Computed values

According to r2SCAN+rVV10, Ba5P8 (C2/m, No. 12) has an atomic volume of 30 Å³ per atom.

At the r2SCAN+rVV10 level, kurnakovite (MgB3O3(OH)5·5H2O) shows an atomic volume of 8 Å³ per atom.

According to r2SCAN+rVV10, C8H14O5 (P21, No. 4) has an atomic volume of 8 Å³ per atom.

At the DFT-r2SCAN level, Al5Ga (P-3m1, No. 164) shows an atomic volume of 16 Å³ per atom.

According to DFT-r2SCAN, ZnRh2MgSc4 (R-3m, No. 166) has an atomic volume of 18 Å³ per atom.

At the DFT-r2SCAN level, Sc6Mg5Ga (Cmmm) shows an atomic volume of 22 Å³ per atom.

At the r2SCAN+rVV10 level, Ho3NdNa4Te8 (R-3m, No. 166) shows an atomic volume of 31 Å³ per atom.

At the DFT-r2SCAN level, CaY2AgAu2Al3 (Amm2) shows an atomic volume of 21 Å³ per atom.

According to r2SCAN+rVV10, Cu(H3PO4)2(H2PO4)2 (P-1) has an atomic volume of 9 Å³ per atom.

At the r2SCAN+rVV10 level, CeAgNa2Br8 (P-1, No. 2) shows an atomic volume of 31 Å³ per atom.

According to r2SCAN+rVV10, ZnAgCl3 (C2/c, No. 15) has an atomic volume of 23 Å³ per atom.

At the r2SCAN+U+rVV10 level, WHBr6 (P-1, No. 2) shows an atomic volume of 27 Å³ per atom.